{"compound": "amorphous In-Ga-Zn-O (In:Ga:Zn = 1:1:2)", "system": "Zn atom (bonded to 4 O; 3.94 Å from the defect) at interstitial H (charge -1; as H on metal; nearest metals Ga at 1.6 Å, In at 2.2 Å, Zn at 2.6 Å, Zn at 2.7 Å and Ga at 3.6 Å)", "method": "DFT (r2SCAN)", "remark": "such values missed their lab check; a learned potential made the glass; usually not the lowest form at this charge; includes a lasting rearrangement of the glass", "⁶⁷Zn NQCC (C_Q) [MHz]": -18.9, "quadrupole asymmetry parameter η": 0.53}
{"compound": "a-In-Zn-O (cation ratio In:Zn = 1:2)", "system": "Zn atom (bonded to 4 O; 2.54 Å from the defect) at interstitial H (charge +1; as a hydroxyl; nearest metals Zn at 2.4 Å, Zn at 2.5 Å, In at 2.7 Å, In at 2.7 Å and Zn at 3.0 Å)", "method": "DFT (r2SCAN)", "remark": "such values missed their lab check; a learned potential made the glass", "⁶⁷Zn NQCC (C_Q) [MHz]": -20.3, "quadrupole asymmetry parameter η": 0.59}
{"compound": "amorphous Ga-Zn oxide (Ga:Zn = 1:1)", "system": "Zn atom (bonded to 4 O; 3.43 Å from the defect) at interstitial H (charge -1; as H on metal; nearest metals Ga at 1.6 Å, Ga at 2.5 Å, Zn at 2.7 Å, Ga at 2.8 Å and Zn at 3.0 Å)", "method": "DFT (r2SCAN)", "remark": "such values missed their lab check; a learned potential made the glass; usually not the lowest form at this charge; includes a lasting rearrangement of the glass", "⁶⁷Zn NQCC (C_Q) [MHz]": 22.2, "quadrupole asymmetry parameter η": 0.65}
{"compound": "a-Ga-Zn-O (cation ratio Ga:Zn = 1:2)", "system": "Zn atom (bonded to 4 O at 1.92 to 2.03 Å), defect-free, quenched sample 6", "method": "r2SCAN with semicore states", "remark": "such values missed their lab check; a learned potential made the glass", "⁶⁷Zn NQCC (C_Q) [MHz]": 17.7}
{"compound": "amorphous Ga-Zn oxide (Ga:Zn = 1:5)", "system": "Zn atom (bonded to 4 O; 3.07 Å from the defect) at interstitial H (charge -1; as a hydroxyl; nearest metals Ga at 2.2 Å, Ga at 2.5 Å, Zn at 2.6 Å, Zn at 2.6 Å and Zn at 2.9 Å)", "method": "LAK on r2SCAN geometries", "remark": "such values missed their lab check; a learned potential made the glass; it may ionize in a larger cell; metals trap two of the electrons, and in HSE06 such forms are almost never as stable as charge +1", "⁶⁷Zn NQCC (C_Q) [MHz]": 33.9}
{"compound": "InGaZnO4 in a low-density amorphous state at 4.75 g/cm³", "system": "Zn atom (bonded to 4 O; 2.98 Å from the defect) at an O vacancy (charge +2; the missing O was bonded to 1 In, 1 Ga and 2 Zn; nearest metals Zn at 1.9 Å, Ga at 2.2 Å, In at 2.6 Å, Zn at 2.7 Å and Zn at 3.0 Å)", "method": "HSE06 on r2SCAN geometries", "remark": "such values missed their lab check; a learned potential made the glass; includes a lasting rearrangement of the glass", "⁶⁷Zn NQCC (C_Q) [MHz]": 34.0}
{"compound": "a-In-Zn-O (cation ratio In:Zn = 1:3)", "system": "Zn atom (bonded to 5 O; 2.92 Å from the defect) at interstitial H (charge -1; as a hydroxyl; nearest metals Zn at 2.4 Å, Zn at 2.9 Å, In at 2.9 Å, Zn at 2.9 Å and In at 3.0 Å)", "method": "LAK on r2SCAN geometries", "remark": "such values missed their lab check; a learned potential made the glass; it may ionize in a larger cell; metals trap two of the electrons, and in HSE06 such forms are almost never as stable as charge +1; includes a lasting rearrangement of the glass", "⁶⁷Zn NQCC (C_Q) [MHz]": 20.9}
{"compound": "amorphous In-Ga-Zn-O (In:Ga:Zn = 2:1:3)", "system": "Zn atom (bonded to 3 O; to 4 O without the defect; 1.88 Å from the defect) at an O vacancy (charge 0; the missing O was bonded to 2 In, 1 Ga and 1 Zn; nearest metals In at 1.7 Å, Zn at 1.9 Å, Ga at 2.1 Å, In at 2.7 Å and Zn at 3.7 Å)", "method": "HSE06 on r2SCAN geometries", "remark": "such values missed their lab check; a learned potential made the glass", "⁶⁷Zn NQCC (C_Q) [MHz]": 21.1}
{"compound": "a-In-Zn-O (cation ratio In:Zn = 1:5)", "system": "Zn atom (neighbours O at 1.98, 1.99 and 2.01 Å; H at 1.66 Å; nearest metal Zn at 2.69 Å; 1.66 Å from the defect) at an O vacancy holding two H (charge +2; as one H on metal and a hydroxyl; the missing O was bonded to 4 Zn; nearest metals Zn at 1.9 Å, Zn at 2.0 Å, Zn at 2.2 Å, Zn at 2.4 Å and Zn at 2.7 Å)", "method": "DFT (r2SCAN)", "remark": "such values missed their lab check; a learned potential made the glass", "⁶⁷Zn NQCC (C_Q) [MHz]": 11.1, "quadrupole asymmetry parameter η": 0.53}